tetragonal Ti-Cd-Hg compound Ti4Cd3Hg (I4/mmm) by PBEsol → elastic constant C13 88.44 GPa, elastic constant C33 144.9 GPa, elastic constant C44 88.13 GPa, max. atomic spin moment m_s 0.608 μB, VRH Poisson's ratio 0.295, longitudinal sound velocity v_l (polycrystalline) 4.458 km s⁻¹